{"formula": "fluorinated monoclinic HfO2(-111), with 18.3 F per nm²", "case": "I atom (bonded to Hf, and to Hf of the surface) of intact adsorbed HfI4, coverage 0.76 per nm²", "xc": "r2SCAN+rVV10", "remark": "the surface is metastable, as it has a lower form; at best metastable, as a reacted form is lower; a bond of the surface opens", "r(I-Hf) [Å]": 3.06, "interatomic distance of the I-Hf bond (adsorbate to substrate) [Å]": 2.96, "perpendicular height above the outermost heavy atom of the adsorbate-free substrate [Å]": 0.7}